the reaction Al(N(CH3)2)3* → Al(N(CH3)2)2* + N(CH3)2* on Al-terminated RuAl(100) precovered with 1.9 chd per nm², 1.61 nm² cell, chd: 1,3-cyclohexadiene; harmonic transition-state theory on rev-vdW-DF2 (remark: this method missed its lab check on clean surfaces' barriers; the layer rearranges into a higher form than its reference, and a lower one may exist; may be too fast, as any rise to the separated fragments isn't counted); log10 of the forward rate constant in s⁻¹ (200 °C) 5.8; log10 of the forward rate constant in s⁻¹ (300 °C) 7.0; log10 of the forward rate constant in s⁻¹ (400 °C) 7.9; log10 of the reaction probability per collision from the gas (300 °C, if the layer doesn't block it) -3.5
elementary step RhO(acac)* → O* + Rh(acac)* over Rh(100), acac: acetylacetonate; harmonic transition-state theory on optB88-vdW//rev-vdW-DF2 (remark: the same calculation in rev-vdW-DF2 missed its lab check on barriers); log10 of the forward rate constant in s⁻¹ (200 °C) 6.9; log10 of the forward rate constant in s⁻¹ (300 °C) 8.0; log10 of the forward rate constant in s⁻¹ (400 °C) 8.7; log10 of the backward rate constant in s⁻¹ (300 °C, per site at unit coverages) 8.1
the reaction Co(tmeda)* → Co* + tmeda* on Si-terminated CoSi2(111) precovered with 2.7 Co per nm², 1.12 nm² cell, tmeda: tetramethylethylenediamine; harmonic transition-state theory on rev-vdW-DF2 (remark: this method missed its lab check on clean surfaces' barriers; the barrier may be far too high, as the path may not begin at the reactant's lowest pose; the barrier may be far too high, as the top wasn't joined to the reactant; no saddle, as the path falls straight to the products); log10 of the forward rate constant in s⁻¹ (200 °C) 3.5; log10 of the forward rate constant in s⁻¹ (300 °C) 5.2; log10 of the forward rate constant in s⁻¹ (400 °C) 6.4; log10 of the backward rate constant in s⁻¹ (300 °C, per site at unit coverages) 5.5
reaction Ir(EtCp)(cod)* → Ir(cyclo[C(CHCH3)CHCHCHCH])(cod)* + H* on Ir(111) precovered with 3.7 CO per nm², 1.61 nm² cell, cod: 1,5-cyclooctadiene; harmonic transition-state theory on rev-vdW-DF2 (remark: this method missed its lab check on clean surfaces' barriers; may be too fast, as any rise to the separated fragments isn't counted); log10 of the forward rate constant in s⁻¹ (200 °C) 7.3; log10 of the forward rate constant in s⁻¹ (300 °C) 8.3; log10 of the forward rate constant in s⁻¹ (400 °C) 9.0
the reaction SiF3N(CH3)2* → SiF2N(CH3)2* + F* on Ni/Si-terminated NiSi(010) (axes b < a < c); harmonic transition-state theory on optB88-vdW//rev-vdW-DF2 (remark: the same calculation in rev-vdW-DF2 missed its lab check on barriers); log10 of the forward rate constant in s⁻¹ (200 °C) 7.8; log10 of the forward rate constant in s⁻¹ (300 °C) 8.4; log10 of the forward rate constant in s⁻¹ (400 °C) 8.9; log10 of the backward rate constant in s⁻¹ (300 °C, per site at unit coverages) -0.5; log10 of the reaction probability per collision from the gas (300 °C) -4.3
the reaction Si2H6* → 2 SiH3* on Si-terminated tetragonal MoSi2(112) precovered with 3.6 (Cp) per nm², 1.65 nm² cell; harmonic transition-state theory on RPBE//rev-vdW-DF2 (remark: the barrier may be too high, as the path starts above the reactants' lowest state; the layer rearranges into a higher form than its reference, and a lower one may exist; the search may have missed a lower arrangement of the layer; the reactant is unbound in this method, so this means little); log10 of the forward rate constant in s⁻¹ (200 °C) -15.3; log10 of the forward rate constant in s⁻¹ (300 °C) -10.7; log10 of the forward rate constant in s⁻¹ (400 °C) -7.4
SiH(CH3)3(ads) → Si(CH3)3(ads) + H(ads) on acetylacetonate-covered Mo(110) (2.3 ligands/nm²), 1.75 nm² cell, acac: acetylacetonate; harmonic transition-state theory on optB88-vdW//rev-vdW-DF2 (remark: the same calculation in rev-vdW-DF2 missed its lab check on clean surfaces' barriers; the layer has a lower arrangement that the search missed; may be too fast, as any rise to the separated fragments isn't counted); log10 of the forward rate constant in s⁻¹ (200 °C) 3.9; log10 of the forward rate constant in s⁻¹ (300 °C) 5.1; log10 of the forward rate constant in s⁻¹ (400 °C) 5.9; log10 of the reaction probability per collision from the gas (300 °C, if the layer doesn't block it) -5.8
elementary step Al(C2H5)2(ads) + CuI(ads) → Al(C2H5)2I(ads) + Cu(ads) on θ-CuAl2(101) (Al/Cu termination); harmonic transition-state theory on r2SCAN+rVV10//rev-vdW-DF2 (remark: the same calculation in rev-vdW-DF2 missed its lab check on barriers); log10 of the forward rate constant in s⁻¹ (200 °C, per site at unit coverages) 10.6; log10 of the forward rate constant in s⁻¹ (300 °C, per site at unit coverages) 10.7; log10 of the forward rate constant in s⁻¹ (400 °C, per site at unit coverages) 10.9
reaction Al(dmap)I2* → AlI2* + dmap* on Al-terminated NiAl(100), dmap: 1-dimethylamino-2-propoxide; harmonic transition-state theory on rev-vdW-DF2 (remark: this method missed its lab check on barriers; close to its periodic image, so may depend on the cell's size); log10 of the forward rate constant in s⁻¹ (200 °C) 6.0; log10 of the forward rate constant in s⁻¹ (300 °C) 7.3; log10 of the forward rate constant in s⁻¹ (400 °C) 8.2; log10 of the reaction probability per collision from the gas (300 °C) 0.0
reaction C2H2* → 2 CH* on Si/Ti-terminated C54-TiSi2(131) (axes a < b < c); harmonic transition-state theory on rev-vdW-DF2 (remark: this method missed its lab check on barriers); log10 of the forward rate constant in s⁻¹ (200 °C) 2.0; log10 of the forward rate constant in s⁻¹ (300 °C) 4.0; log10 of the forward rate constant in s⁻¹ (400 °C) 5.4; log10 of the backward rate constant in s⁻¹ (300 °C, per site at unit coverages) 2.9; log10 of the reaction probability per collision from the gas (300 °C) 0.0
elementary step RuF5* → RuF4* + F* on CH3-covered Ru(0001) with 5.9 preadsorbed CH3 per nm², A = 1.02 nm²; harmonic transition-state theory on RPBE//rev-vdW-DF2 (remark: may be too fast, as any rise to the separated fragments isn't counted); log10 of the forward rate constant in s⁻¹ (200 °C) 6.6; log10 of the forward rate constant in s⁻¹ (300 °C) 7.7; log10 of the forward rate constant in s⁻¹ (400 °C) 8.5; log10 of the reaction probability per collision from the gas (300 °C, if the layer doesn't block it) 0.0
formation of SiH3SiH2* and SiH3* from Si3H8* on the Si-terminated (110) face of Mo3Si precoated with silicon at 8.9 at./nm², A = 1.35 nm²; harmonic transition-state theory on RPBE//rev-vdW-DF2 (remark: the reactant is unbound in this method, so this means little); log10 of the forward rate constant in s⁻¹ (200 °C) 2.1; log10 of the forward rate constant in s⁻¹ (300 °C) 3.8; log10 of the forward rate constant in s⁻¹ (400 °C) 4.9
the reaction Mo(NH3)(PF3)3* → Mo(NH2)(PF3)3* + H* on Mo/N-terminated β-Mo2N(001); harmonic transition-state theory on rev-vdW-DF2 (remark: this method missed its lab check on barriers; only an estimate, as no saddle converged); log10 of the forward rate constant in s⁻¹ (200 °C) 8.3; log10 of the forward rate constant in s⁻¹ (300 °C) 8.9; log10 of the forward rate constant in s⁻¹ (400 °C) 9.4; log10 of the backward rate constant in s⁻¹ (300 °C, per site at unit coverages) -3.2